Calculated properties

crystal & case & functional & remark & result \\
\hline
O-deficient site (V_O) with added N close to the a-SiO$_2$/a-InGaZnO$_4$ interface & within non-crystalline InGaZnO$_4$, 1.2 Å from interface no. 2 & HISS & one site in one model; includes a wider rearrangement of the stack; a lower structure may be missing; not checked against measurements & reaction energy of passivation with N$_2$ as the atomic reservoir, E$_F$ at midgap of amorphous InGaZnO$_4$ (negative if exothermic) 2.82 eV; reaction energy for passivating the defect with NH$_3$ and liberating 3/2 H$_2$, Fermi level at the middle of the amorphous InGaZnO$_4$ band gap (exothermic negative) 4.05 eV \\
O-deficient site (V_O) with added N close to the a-Al$_2$O$_3$/a-InGa$_3$Zn$_2$O$_8$ interface & within non-crystalline InGa$_3$Zn$_2$O$_8$, 1.1 Å from interface no. 1 & HSE06 & one site in one model; a lower structure may be missing; includes a wider rearrangement of the stack; an unsure charge correction; its depth differs with its charge; not checked against measurements & reaction energy of passivation with N$_2$ as the atomic reservoir, E$_F$ at midgap of amorphous InGa$_3$Zn$_2$O$_8$ (negative if exothermic) 1.63 eV; reaction energy for passivating the defect with NH$_3$ and liberating 3/2 H$_2$, Fermi level at the middle of the amorphous InGa$_3$Zn$_2$O$_8$ band gap (exothermic negative) 2.75 eV \\
O-deficient site (V_O) with added N close to the a-HfO$_2$/a-InGaZn$_4$O$_7$ interface & within non-crystalline InGaZn$_4$O$_7$, 6.7 Å from interface no. 1 & HSE06 & one site in one model; a lower structure may be missing; includes a wider rearrangement of the stack; not checked against measurements & reaction energy of passivation with N$_2$ as the atomic reservoir, E$_F$ at midgap of amorphous InGaZn$_4$O$_7$ (negative if exothermic) 3.46 eV; reaction energy for passivating the defect with NH$_3$ and liberating 3/2 H$_2$, Fermi level at the middle of the amorphous InGaZn$_4$O$_7$ band gap (exothermic negative) 4.57 eV \\